Computed values

With r2SCAN+rVV10, we obtain for the reaction Si-O + HF → Si-F + H-O of one molecule with one Si-O bond in amorphous carbon-doped silicon oxide (SiCOH) with a methyl/Si molar ratio of unity (represented by Si$_{22}$C$_{22}$O$_{33}$H$_{66}$) (one 1.64 Å bond screened for a low transition-state energy, first shell of attacked Si: 2 O and 2 C, of leaving O: 2 Si at 137° from the bond, results at the TS geometry) (remark: the glass is a bond-switching model; the highest of 2 saddles) an imaginary frequency ν‡ with the rest of the glass network frozen of 162 cm-1, a distance of the departing oxygen atom from the attacked silicon atom of 1.80 angstrom, a distance of the molecule's fluorine atom from the attacked silicon atom of 2.00 angstrom, a distance of the transferred hydrogen atom from the molecule's fluorine atom of 1.41 angstrom and a leaving O–transferred H separation of 1.04 angstrom.
Calculations on the reaction Hf-O + H2O → Hf-OH + H-O of one molecule with one Hf-O bond in a-Hf$_{2}$Si$_{2}$O$_{5}$N$_{2}$ (at one 1.89 Å bond picked as typical, with the attacked Hf bonded to 3 O and 2 N, and the leaving O to 1 Si and 1 Hf at an angle of 157° to the bond, at the transition state) with r2SCAN+rVV10 (remark: a learned potential made the glass; the attacked bond doesn't fully break) yield an imaginary frequency ν‡ with the rest of the glass network frozen of 199 cm-1, a distance of the departing oxygen atom from the attacked hafnium atom of 2.11 angstrom, a distance of the molecule's oxygen atom from the attacked hafnium atom of 2.06 angstrom, a distance of the transferred hydrogen atom from the molecule's oxygen atom of 1.85 angstrom and a leaving O–transferred H separation of 0.99 angstrom.
With r2SCAN+rVV10, we obtain for the reaction Si-N + H2 → Si-H + H-N of one molecule with one Si-N bond in amorphous SiOCN with 11% H (modelled as Si40O40N18C10H14) (at one 1.73 Å bond picked as typical, with the attacked Si bonded to 2 O, 1 N and 1 C, and the leaving N to 3 Si at angles of 116° and 118° to the bond, at the transition state) (remark: the glass is a bond-switching model; the attacked bond doesn't fully break) an imaginary frequency ν‡ with the rest of the glass network frozen of 829 cm-1, a distance of the departing nitrogen atom from the attacked silicon atom of 1.91 angstrom, a Si–H distance (attacked atom to the molecule's attacking atom) of 1.71 angstrom, a r(attacking H···transferred H) of 1.20 angstrom and a leaving N–transferred H separation of 1.16 angstrom.
With r2SCAN+rVV10, we obtain for the reaction Si-CH3 + H2O → Si-OH + CH4 of one molecule with one Si-CH3 bond in OSG (SiCOH) with two methyl groups per three Si atoms (modeled as Si$_{27}$C$_{18}$O$_{45}$H$_{54}$) (at the transition state for a single 1.83 Å bond selected for its low TS energy, attacked Si coordinated by 3 O and 1 C, leaving C by 3 H and 1 Si at 110°, 111° and 113° to that bond) (remark: the glass is a bond-switching model) an imaginary frequency ν‡ with the rest of the glass network frozen of 1148 cm-1, a distance of the departing carbon atom from the attacked silicon atom of 2.15 angstrom, a distance of the molecule's oxygen atom from the attacked silicon atom of 1.81 angstrom, a distance of the transferred hydrogen atom from the molecule's oxygen atom of 1.24 angstrom and a leaving C–transferred H separation of 1.36 angstrom.
Calculations on the reaction Si-N + NH3 → Si-NH2 + H-N of one molecule with one Si-N bond in Si$_{44}$N$_{62}$H$_{26}$ supercell representing amorphous SiN:H with 20 at% H (at the transition state for one representative 1.75 Å Si–N bond, attacked Si coordinated by 4 N, leaving N by 3 Si at 116° and 125° to that bond) with r2SCAN+rVV10 (remark: the glass is a bond-switching model; the attacked bond doesn't fully break) yield an imaginary frequency ν‡ with the rest of the glass network frozen of 1401 cm-1, a distance of the departing nitrogen atom from the attacked silicon atom of 1.89 angstrom, a distance of the molecule's nitrogen atom from the attacked silicon atom of 2.00 angstrom, a distance of the transferred hydrogen atom from the molecule's nitrogen atom of 1.44 angstrom and a leaving N–transferred H separation of 1.25 angstrom.
Calculations on the reaction Si-OH + NH3 → Si-NH2 + H2O of one molecule with one Si-OH bond in a-SiO$_{2}$ (1 OH per 6 Si, Si$_{36}$O$_{75}$H$_{6}$ supercell) (at one 1.61 Å bond picked as typical, with the attacked Si bonded to 4 O, and the leaving O to 1 H and 1 Si at an angle of 119° to the bond, at the transition state) with r2SCAN+rVV10 (remark: the glass is a bond-switching model) yield an imaginary frequency ν‡ with the rest of the glass network frozen of 155 cm-1, a distance of the departing oxygen atom from the attacked silicon atom of 1.87 angstrom, a distance of the molecule's nitrogen atom from the attacked silicon atom of 1.81 angstrom, a distance of the transferred hydrogen atom from the molecule's nitrogen atom of 1.77 angstrom and a leaving O–transferred H separation of 1.01 angstrom.
Calculations on the reaction Si-C + H2 → Si-H + H-C of one molecule with one Si-C bond in Si$_{32}$C$_{16}$O$_{48}$H$_{32}$ model of organosilicate glass (SiCOH) in which one bridge in four is CH$_{2}$ (at the saddle point for one representative bond, initial d(Si–C) = 1.86 Å, attacked Si bound to 2 O + 2 C, leaving C to 2 H + 2 Si, initial angles to the bond at C = 107°, 110°, 115°) with r2SCAN+rVV10 (remark: the glass is a bond-switching model; other bonds change too) yield an imaginary frequency ν‡ with the rest of the glass network frozen of 1050 cm-1, a distance of the departing carbon atom from the attacked silicon atom of 2.24 angstrom, a Si–H distance (attacked atom to the molecule's attacking atom) of 1.67 angstrom, a r(attacking H···transferred H) of 1.14 angstrom and a leaving C–transferred H separation of 1.31 angstrom.
With r2SCAN+rVV10, we obtain for the reaction Si-CH3 + HCl → Si-Cl + CH4 of one molecule with one Si-CH3 bond in amorphous SiC:H dielectric whose H atomic fraction is 42% (represented by Si$_{40}$C$_{44}$H$_{60}$) (at one 1.87 Å bond picked for a low transition state, with the attacked Si bonded to 1 H and 3 C, and the leaving C to 3 H and 1 Si at angles of 107°, 112° and 114° to the bond, at the transition state) (remark: the glass is a bond-switching model) an imaginary frequency ν‡ with the rest of the glass network frozen of 137 cm-1, a distance of the departing carbon atom from the attacked silicon atom of 2.55 angstrom, a distance of the molecule's chlorine atom from the attacked silicon atom of 3.22 angstrom, a distance of the transferred hydrogen atom from the molecule's chlorine atom of 2.40 angstrom and a leaving C–transferred H separation of 1.12 angstrom.
With r2SCAN+rVV10, we obtain for the reaction Si-C + NH3 → Si-NH2 + H-C of one molecule with one Si-C bond in amorphous hydrogenated silicon carbonitride (a-SiCN:H) containing 21 at.% hydrogen (Si$_{46}$N$_{32}$C$_{26}$H$_{28}$ model) (at one 1.92 Å bond picked for a low transition state, with the attacked Si bonded to 1 H, 1 N and 2 C, and the leaving C to 1 H and 3 Si at angles of 97°, 112° and 133° to the bond, at the transition state) (remark: the glass is a bond-switching model) an imaginary frequency ν‡ with the rest of the glass network frozen of 227 cm-1, a distance of the departing carbon atom from the attacked silicon atom of 2.83 angstrom, a distance of the molecule's nitrogen atom from the attacked silicon atom of 1.85 angstrom, a distance of the transferred hydrogen atom from the molecule's nitrogen atom of 1.04 angstrom and a leaving C–transferred H separation of 1.96 angstrom.
Calculations on the reaction B-O + NH3 → B-NH2 + H-O of one molecule with one B-O bond in BPSG oxide with atomic ratios B/Si = 3/14 and P/Si = 2/14 (simulation cell Si$_{28}$B$_{6}$P$_{4}$O$_{75}$) (at one 1.38 Å bond picked for a low transition state, with the attacked B bonded to 3 O, and the leaving O to 1 B and 1 P at an angle of 140° to the bond, at the transition state) with r2SCAN+rVV10 (remark: the glass is a bond-switching model; other bonds change too) yield an imaginary frequency ν‡ with the rest of the glass network frozen of 141 cm-1, a distance of the departing oxygen atom from the attacked boron atom of 2.51 angstrom, a distance of the molecule's nitrogen atom from the attacked boron atom of 1.56 angstrom, a distance of the transferred hydrogen atom from the molecule's nitrogen atom of 1.04 angstrom and a leaving O–transferred H separation of 1.78 angstrom.
Calculations on the reaction Si-CH3 + H2S → Si-SH + CH4 of one molecule with one Si-CH3 bond in amorphous hydrogenated silicon carbonitride (a-SiCN:H) containing 39 at.% hydrogen (Si$_{36}$N$_{22}$C$_{28}$H$_{54}$ model) (at the transition state for a single 1.88 Å bond selected for its low TS energy, attacked Si coordinated by 1 N and 3 C, leaving C by 3 H and 1 Si at 106°, 112° and 116° to that bond) with r2SCAN+rVV10 (remark: the glass is a bond-switching model) yield an imaginary frequency ν‡ with the rest of the glass network frozen of 210 cm-1, a distance of the departing carbon atom from the attacked silicon atom of 2.35 angstrom, a distance of the molecule's sulfur atom from the attacked silicon atom of 3.49 angstrom, a distance of the transferred hydrogen atom from the molecule's sulfur atom of 2.06 angstrom and a leaving C–transferred H separation of 1.18 angstrom.
With r2SCAN+rVV10, we obtain for the reaction Si-O + H2 → Si-H + H-O of one molecule with one Si-O bond in phosphorus-doped oxide (PSG) with 1 P per 8 Si (Si$_{32}$P$_{4}$O$_{74}$ cell) (at the TS for cleavage of one typical Si–O bond (length 1.63 Å, Si–O–Si angle 130°, Si center bound to 4 O, departing O to 2 Si)) (remark: the glass is a bond-switching model) an imaginary frequency ν‡ with the rest of the glass network frozen of 1103 cm-1, a distance of the departing oxygen atom from the attacked silicon atom of 1.89 angstrom, a Si–H distance (attacked atom to the molecule's attacking atom) of 1.68 angstrom, a r(attacking H···transferred H) of 1.03 angstrom and a leaving O–transferred H separation of 1.19 angstrom.